With hybrid DFT (HSE06), we obtain for the neutral point defect Nᵢ in Ta-Al compound Ta₂Al (space group I4₁/amd) (24-atom cell, Al-rich) (remark: doubtful: it includes the strain energy of another functional's geometry) a formation energy E_f of -1.5 eV.

Calculations on a free-standing 2D crystal of AuHS (space group Aem2) (1 layer) with rVV10 yield a ΔHf of -0.1 eV/atom.

Calculations on a (001) film of La5RuTe4 (about 10 Å thick (on the ordered crystal's own axes)) with TM yield an electron work function of 3.2 eV.

With SOGGA11, we obtain for the neutral point defect Al_Ga (site 1 of 5) in indium gallium aluminum phosphide InGa₅Al₂P₈ (space group Pm) (32-atom cell, from the pure elements) (remark: doubtful: it includes the strain energy of another functional's geometry) a formation energy E_f of -0.8 eV.

With DFT (r2SCAN), we obtain for RhNbO4 (space group I41md) an a-axis lattice constant of 6.702 angstrom, a lattice constant c of 5.997 angstrom, a ρ_calc of 6.405 g cm⁻³, an average nearest-neighbor distance of 1.963 angstrom and a shortest interatomic distance of 1.914 angstrom.

With SOGGA, we obtain for the (110) facet of Al₂GeSe (space group I4̄2d) (8.1 Å film) an electron affinity χ of 4.2 eV.

Calculations on the Fe-Ir-Rh compound FeIr₂Rh (space group I4/mmm) with DFT-PBEsol yield a ΔHf of 0.0 eV/atom.

Calculations on Ca₄La₃YIr₄Zn₄ (space group C2) with DFT (r2SCAN) yield a ΔHf of -0.5 eV/atom.